DFT results

ZrTe2(0001) (P-3m1)/Bi2Se3(0001) (R-3m); r²SCAN+rVV10 (remark: this method failed a lab check: work of separation); separation work: 0.30 J/m²
NdS(100) (Fm-3m)/MoS2(0001) (R3m); r²SCAN+rVV10 (remark: this method failed a lab check: work of separation); separation work: 0.74 J/m²
La2SiO5(−101) covered by Tl(0001); r²SCAN+rVV10 (remark: this method failed a lab check: a work of adhesion's change between two substrates); ideal work of separation (W_sep): 0.50 J/m²; min(W_sep, 2γ_metal): 0.50 J/m²; wetting angle θ: 87 degrees
Fm-3m K2Te(111) on Fm-3m PbS(100); r²SCAN+rVV10; separation work: 0.35 J/m²; shortest interfacial contact distance: 3.12 Å; potential step due to the interface dipole: -1.26 eV
TaRu(110) (P4/mmm)/AgGaSe2(110) (I-42d); r²SCAN+rVV10 (remark: this method failed a lab check: work of separation); separation work: 2.47 J/m²
Fm-3m ScS(100) on Pnma TiB(001); r²SCAN+rVV10; separation work: 2.13 J/m²; shortest interfacial contact distance: 2.37 Å; ΔΦ (ScS relative to TiB): -1.11 eV
MoSi2(001) (I4/mmm)/Ca4P2O(001) (I4/mmm); r²SCAN+rVV10 (remark: this method failed a lab check: work of separation); separation work: 1.23 J/m²
Th3N4(0001) (R-3m)/CaAgP(0001) (P-62m); r²SCAN+rVV10; separation work: 1.09 J/m²; shortest interfacial contact distance: 2.35 Å; potential step due to the interface dipole: 0.14 eV
Au(001) on MoSi-ended Mo5Si3(110) (W5Si3 structure); r²SCAN+rVV10; ideal work of separation (W_sep): 3.30 J/m²; min(W_sep, 2γ_metal): 2.79 J/m²; wetting angle θ: 0 degrees; interfacial spacing d: 1.76 Å
TiSi(210) (Pnma)/ScGe(001) (Cmcm); r²SCAN+rVV10; separation work: 2.01 J/m²; shortest interfacial contact distance: 2.35 Å; ΔΦ (TiSi relative to ScGe): 0.73 eV
HfO2(210) (Pca2_1)/CaPtF6(01-12) (R-3); r²SCAN+rVV10; separation work: 1.07 J/m²; shortest interfacial contact distance: 2.11 Å; potential step due to the interface dipole: -0.32 eV
YbHg(111) (Pm-3m)/Zr(0001) (P6_3/mmc); r²SCAN+rVV10; separation work: 2.50 J/m²; shortest interfacial contact distance: 2.88 Å; ΔΦ (YbHg relative to Zr): -0.45 eV
Pnma PtSi(011) on P4/ncc Sr3SiO5(100); r²SCAN+rVV10 (remark: this method failed a lab check: work of separation); separation work: 1.48 J/m²
PdCoO2(01-15) (R-3m)/Hf5Al3N(0001) (P6_3/mcm); r²SCAN+rVV10; separation work: 5.07 J/m²; shortest interfacial contact distance: 1.98 Å; ΔΦ (PdCoO2 relative to Hf5Al3N): 0.96 eV
CdS(110) (F-43m)/CdTe(110) (F-43m); r²SCAN+rVV10; separation work: 0.27 J/m²; shortest interfacial contact distance: 2.54 Å; potential step due to the interface dipole: 0.49 eV
ZnSnP2(100) (I-42d)/AlAs(100) (F-43m), lattice match 2; r²SCAN+rVV10; separation work: 2.37 J/m²; shortest interfacial contact distance: 2.37 Å; interface dipole barrier: -0.79 eV